According to DFT-HSE06, ullmannite-type IrSbS(111) (terminated by 3 Sb over S, from the bulk band edges) has an electron affinity of 3.38 eV.